Computed values

Task: estimate the DFT-LDA result for RbTlF2 (space group Pmma) (4 + 4 superlattice).
Answer: effective mass of electrons 0.50 m_0

Task: estimate the hybrid DFT (HSE06) result for B₂AsP (space group No. 115) (4 + 4 superlattice).
Answer: calculated energy gap 1.4 eV

Q: What does MS-PBEl give for NbNiPd (space group No. 47) (1 + 1 superlattice)?
A: The density of states within about 0.4 eV of the Fermi energy is 0.700 states/eV per atom.

Q: What does DFT (r2SCAN) give for CoNiSi2 (space group Pmm2) (3 + 3 superlattice)?
A: The density of states within about 0.4 eV of the Fermi energy is 0.263 states/eV per atom, the spin polarization near the Fermi level is -27.57 % and the maximum spin magnetic moment on a single atom is 0.577 Bohr magnetons.

Task: estimate the SCAN result for Hf₂Zn (space group No. 139).
Answer: density of states within about 0.4 eV of the Fermi energy 0.662 states/eV per atom

Q: What does DFT (PBEsol) give for LiLa₂AuO₂TeS (space group No. 6) (2 + 2 superlattice)?
A: The volume is 19 Å^3/atom.

Task: estimate the DFT (PBEsol) result for CaZnP (space group No. 12).
Answer: strong-absorption edge at α = 10 × 10⁴ cm⁻¹ 1.735 eV, optical reflectance for 589 nm light 45.10 %, optical constant n at 589 nm 4.764, optical extinction coefficient at a wavelength of 589 nm 1.220, optical constant n at 193 nm 1.177 and optical extinction coefficient at a wavelength of 193 nm 1.853

Task: estimate the DFT (r2SCAN) result for D023 titanium trialuminide (space group No. 139).
Answer: volume 16 Å^3/atom